Calculated properties

Ni₃CuZn₄(101) slab [#139] / the study of adsorption in HSE06 (starting from r²SCAN's structures) (remark: on one of two sides that nearly tie) / CH₃ adsorption energy (HSE06): 0.82 eV / HSE06 adsorption energy difference E_ads(H) − E_ads(CH₃): -1.46 eV